1. AlMo$_4$S$_8$ (aluminum molybdenum sulfide) in R3m: r2SCAN Pugh's ductility index (B/G) 1.80, longitudinal speed of sound 6.02 km s⁻¹, transverse elastic wave velocity v$_t$ 3.40 km s⁻¹, Debye velocity 3.78 km s⁻¹, θ$_D$ 429 K, κ$_L$,min 1.0 W/m·K
2. Nb2V3Pt in P63/mmc: r2SCAN (remark: metallic, and in good metals electrons carry most of the heat) Pugh's ductility index (B/G) 2.41, longitudinal speed of sound 5.94 km s⁻¹, transverse elastic wave velocity v$_t$ 3.07 km s⁻¹, Debye velocity 3.44 km s⁻¹, θ$_D$ 412 K, κ$_L$,min 1.1 W/m·K
3. C2H3CuN4S in P21/c: r2SCAN+rVV10 Pugh's ductility index (B/G) 1.91, longitudinal speed of sound 4.37 km s⁻¹, transverse elastic wave velocity v$_t$ 2.43 km s⁻¹, Debye velocity 2.71 km s⁻¹, θ$_D$ 367 K, κ$_L$,min 1.1 W/m·K
4. intermetallic Mg$_3$Pd$_2$PtGa$_3$ in P$\bar{6}$2m: r2SCAN (remark: metallic, and in good metals electrons carry most of the heat) Pugh's ductility index (B/G) 4.37, longitudinal speed of sound 4.23 km s⁻¹, transverse elastic wave velocity v$_t$ 1.77 km s⁻¹, Debye velocity 2.00 km s⁻¹, θ$_D$ 232 K, κ$_L$,min 0.66 W/m·K
5. intermetallic Co$_5$Al$_3$ in Cmmm: r2SCAN (remark: metallic, and in good metals electrons carry most of the heat) Pugh's ductility index (B/G) 1.66, longitudinal speed of sound 7.09 km s⁻¹, transverse elastic wave velocity v$_t$ 4.10 km s⁻¹, Debye velocity 4.55 km s⁻¹, θ$_D$ 601 K, κ$_L$,min 1.7 W/m·K
6. intermetallic Sr$_2$CuZn$_7$ in P$\bar{4}$m2: r2SCAN (remark: metallic, and in good metals electrons carry most of the heat) Pugh's ductility index (B/G) 3.07, longitudinal speed of sound 3.75 km s⁻¹, transverse elastic wave velocity v$_t$ 1.78 km s⁻¹, Debye velocity 2.01 km s⁻¹, θ$_D$ 221 K, κ$_L$,min 0.56 W/m·K
7. Th2Zn in I4/mcm: r2SCAN (remark: metallic, and in good metals electrons carry most of the heat) Pugh's ductility index (B/G) 2.23, longitudinal speed of sound 3.20 km s⁻¹, transverse elastic wave velocity v$_t$ 1.70 km s⁻¹, Debye velocity 1.90 km s⁻¹, θ$_D$ 188 K, κ$_L$,min 0.41 W/m·K
8. CuCo4FeSe8 in F-43m: r2SCAN Pugh's ductility index (B/G) 2.06, longitudinal speed of sound 4.90 km s⁻¹, transverse elastic wave velocity v$_t$ 2.66 km s⁻¹, Debye velocity 2.96 km s⁻¹, θ$_D$ 337 K, κ$_L$,min 0.83 W/m·K
9. AuZn3 in Pm-3n: r2SCAN (remark: metallic, and in good metals electrons carry most of the heat) Pugh's ductility index (B/G) 3.97, longitudinal speed of sound 3.80 km s⁻¹, transverse elastic wave velocity v$_t$ 1.65 km s⁻¹, Debye velocity 1.87 km s⁻¹, θ$_D$ 225 K, κ$_L$,min 0.65 W/m·K
10. intermetallic Mg$_2$Co$_3$Cu in R$\bar{3}$m: r2SCAN (remark: metallic, and in good metals electrons carry most of the heat) Pugh's ductility index (B/G) 1.87, longitudinal speed of sound 5.66 km s⁻¹, transverse elastic wave velocity v$_t$ 3.16 km s⁻¹, Debye velocity 3.52 km s⁻¹, θ$_D$ 440 K, κ$_L$,min 1.2 W/m·K
11. MoCl$_3$ (molybdenum chloride) in P$\bar{3}$1c: r2SCAN+U+rVV10 Pugh's ductility index (B/G) 1.69, longitudinal speed of sound 3.14 km s⁻¹, transverse elastic wave velocity v$_t$ 1.81 km s⁻¹, Debye velocity 2.01 km s⁻¹, θ$_D$ 207 K, κ$_L$,min 0.45 W/m·K
12. EuK₄P₂S₈ in Ibam: r2SCAN+rVV10 Pugh's ductility index (B/G) 1.63, longitudinal speed of sound 4.15 km s⁻¹, transverse elastic wave velocity v$_t$ 2.41 km s⁻¹, Debye velocity 2.68 km s⁻¹, θ$_D$ 271 K, κ$_L$,min 0.58 W/m·K
13. MgZrPt2 in Fm-3m: r2SCAN (remark: metallic, and in good metals electrons carry most of the heat) Pugh's ductility index (B/G) 4.05, longitudinal speed of sound 4.22 km s⁻¹, transverse elastic wave velocity v$_t$ 1.82 km s⁻¹, Debye velocity 2.05 km s⁻¹, θ$_D$ 236 K, κ$_L$,min 0.65 W/m·K
14. anhydrous carnotite (KUVO$_6$): r2SCAN Pugh's ductility index (B/G) 1.88, longitudinal speed of sound 3.56 km s⁻¹, transverse elastic wave velocity v$_t$ 1.99 km s⁻¹, Debye velocity 2.21 km s⁻¹, θ$_D$ 262 K, κ$_L$,min 0.66 W/m·K
15. Ca$_2$ZnF$_6$ (calcium zinc fluoride) in P2$_1$/c: r2SCAN Pugh's ductility index (B/G) 1.59, longitudinal speed of sound 4.48 km s⁻¹, transverse elastic wave velocity v$_t$ 2.62 km s⁻¹, Debye velocity 2.91 km s⁻¹, θ$_D$ 361 K, κ$_L$,min 0.94 W/m·K
16. intermetallic La$_2$Au$_3$ in Cmcm: r2SCAN (remark: metallic, and in good metals electrons carry most of the heat) Pugh's ductility index (B/G) 5.76, longitudinal speed of sound 2.84 km s⁻¹, transverse elastic wave velocity v$_t$ 1.07 km s⁻¹, Debye velocity 1.21 km s⁻¹, θ$_D$ 122 K, κ$_L$,min 0.32 W/m·K
17. Cu$_3$GeSe$_3$S in Cm: r2SCAN (remark: metallic, and in good metals electrons carry most of the heat) Pugh's ductility index (B/G) 2.71, longitudinal speed of sound 4.54 km s⁻¹, transverse elastic wave velocity v$_t$ 2.26 km s⁻¹, Debye velocity 2.53 km s⁻¹, θ$_D$ 277 K, κ$_L$,min 0.68 W/m·K
18. Ba$_3$Fe$_2$ZrO$_8$ (barium iron zirconium oxide) in P$\bar{3}$m1: r2SCAN+U Pugh's ductility index (B/G) 2.10, longitudinal speed of sound 5.47 km s⁻¹, transverse elastic wave velocity v$_t$ 2.95 km s⁻¹, Debye velocity 3.29 km s⁻¹, θ$_D$ 389 K, κ$_L$,min 1.0 W/m·K
19. C$_{28}$H$_{28}$Cl$_2$Sn$_2$ in P$\bar{1}$: r2SCAN+rVV10 Pugh's ductility index (B/G) 2.71, longitudinal speed of sound 2.87 km s⁻¹, transverse elastic wave velocity v$_t$ 1.43 km s⁻¹, Debye velocity 1.60 km s⁻¹, θ$_D$ 217 K, κ$_L$,min 0.66 W/m·K
20. C$_{14}$H$_4$S$_{12}$ in P$\bar{1}$: r2SCAN+rVV10 Pugh's ductility index (B/G) 1.75, longitudinal speed of sound 3.59 km s⁻¹, transverse elastic wave velocity v$_t$ 2.05 km s⁻¹, Debye velocity 2.27 km s⁻¹, θ$_D$ 274 K, κ$_L$,min 0.70 W/m·K
21. AlAsS$_4$ in I222: r2SCAN+rVV10 Pugh's ductility index (B/G) 2.23, longitudinal speed of sound 3.23 km s⁻¹, transverse elastic wave velocity v$_t$ 1.71 km s⁻¹, Debye velocity 1.91 km s⁻¹, θ$_D$ 193 K, κ$_L$,min 0.43 W/m·K
22. La$_3$Pt$_2$Ge$_3$ (lanthanum platinum germanide) in Cmcm: r2SCAN (remark: metallic, and in good metals electrons carry most of the heat) Pugh's ductility index (B/G) 2.02, longitudinal speed of sound 3.96 km s⁻¹, transverse elastic wave velocity v$_t$ 2.16 km s⁻¹, Debye velocity 2.41 km s⁻¹, θ$_D$ 249 K, κ$_L$,min 0.55 W/m·K
23. Y$_3$ScAs$_4$ (yttrium scandium arsenide) in Cmmm: r2SCAN (remark: metallic, and in good metals electrons carry most of the heat) Pugh's ductility index (B/G) 1.45, longitudinal speed of sound 5.47 km s⁻¹, transverse elastic wave velocity v$_t$ 3.28 km s⁻¹, Debye velocity 3.63 km s⁻¹, θ$_D$ 376 K, κ$_L$,min 0.81 W/m·K
24. intermetallic Mg$_3$Pd$_2$Au$_3$ in Pmmm: r2SCAN (remark: metallic, and in good metals electrons carry most of the heat) Pugh's ductility index (B/G) 2.95, longitudinal speed of sound 3.91 km s⁻¹, transverse elastic wave velocity v$_t$ 1.89 km s⁻¹, Debye velocity 2.13 km s⁻¹, θ$_D$ 249 K, κ$_L$,min 0.66 W/m·K